DFT results

| formula | symmetry | case | method | remark | result |
|---|---|---|---|---|---|
| the gas-phase dissociative electron attachment e⁻ + SnMe3(NH2) → SnMe2(NH2) + CH3⁻ | - | - | r2SCAN-D4//ωB97X-D3(BJ) | not checked against measurements | thermochemical threshold at 0 K 2.67 eV |
| cation-deficient wurtzite Al0.75Sc0.25N with 2.08% of cation sites vacant to compensate O on 6.25% of anion sites | - | zero external stress, random alloy modelled by one Al35Sc12N45O3 SQS, no domain walls | DFT (PBEsol) | not checked against measurements | C11 298 GPa; C12 141 GPa; C13 119 GPa; C33 227 GPa; C44 93 GPa |
| zinc-blende GeSi | F-43m | interstitial Zn, ordered model, neutral, 1e20 defects/cm³ | HSE06 (partly with r2SCAN force constants) + T-matrix and Boltzmann transport | the same calculation in r2SCAN missed its lab check; from a small supercell, whose images affect the defect strongly; the real, disordered material conducts heat much less well | mean phonon scattering rate at 0.5 THz due solely to defect-induced IFC changes 0.0093 ns⁻¹; mean phonon scattering rate at 1 THz due solely to defect-induced IFC changes 0.15 ns⁻¹; mean phonon scattering rate at 1.5 THz due solely to defect-induced IFC changes 0.83 ns⁻¹; mean phonon scattering rate at 2 THz due solely to defect-induced IFC changes 4.4 ns⁻¹; mean phonon scattering rate at 3 THz due solely to defect-induced IFC changes 42 ns⁻¹; mean phonon scattering rate at 4 THz due solely to defect-induced IFC changes 32 ns⁻¹ |
| gas-phase dissociation APTES → CH3CH2OSi(OCH2CH3)CH2CH2CH2NH2 + OEt | - | parent molecule: (3-aminopropyl)triethoxysilane | B2GP-PLYP-D3(BJ)//ωB97X-D3(BJ) | not checked against measurements; a structure keeps a stray imaginary mode | bond dissociation energy (BDE) at 0 K 5.17 eV |
| single Ru_Si defect 4.4 Å beneath the Si-terminated t-WSi2(112) surface | - | structural relaxation displaces ruthenium from the site | rev-vdW-DF2 | this method missed its lab check on pure metals | substitutional energy of Ru at the Si site (μ_Ru and μ_Si from the pure solids) 2.40 eV |
| B33 HfPt | Cmcm | r2SCAN structure, axes a < c < b | r2SCAN meta-GGA | the lattice has imaginary phonons at 295 K in one or more functionals | a-axis ρ₀λ figure of merit in the constant-mean-free-path approximation 13.0 ×10⁻¹⁶ Ω m²; ρ₀λ product along b (constant mean free path approximation) 20.7 ×10⁻¹⁶ Ω m²; product of bulk resistivity and electron mean free path for current along c, with constant mean free path 20.5 ×10⁻¹⁶ Ω m²; resistivity-mean free path product ρλ in the constant-λ approximation (from the orientationally averaged conductivity) 17.2 ×10⁻¹⁶ Ω m² |
| aqueous cleavage of the Hf-N bond of Hf(NH2)3-NHHf(NH2)3 (a cluster model of a nitrogen-rich nitride of Hf) by HF with H3O⁺ | - | extra explicit H2O: 3, etchant: 1 mol/L, preassociated, pathway: metal binds incoming ligand first | r2SCAN-D4/SMD//B3LYP-D4 | this method missed its lab check; the metal has fewer neighbors than in many solids, so may react far more easily than its film; the metal may hold too few waters; ωB97M-V's barriers on metals are below measured ones; forms with a further bridge, which can be much lower, were left out | Gibbs free energy barrier at 25 °C (largest rise from the reactants or any preceding minimum) 38.1 kJ mol⁻¹; log10 of the Eyring rate constant per bond (s⁻¹) at 25 °C and 1 M preassociated etchant 6.1 |
| one added water molecule (whole or as two hydroxyls) in amorphous Ga-Zn oxide (Ga:Zn = 1:1) | - | at a site beside a void where it rests at charge 0 as two hydroxyls, with O bonded to Zn at 1.93 Å, Zn at 2.00 Å, Zn at 2.10 Å, and O bonded to Zn at 1.90 Å, Fermi level at the conduction band minimum, against water vapour | HSE06 (relaxed in HSE06) | a learned potential made the glass; not checked against measurements, and a related check on crystals missed; without dispersion; one site in one model | charged-state formation energy (q = 0) -0.47 eV |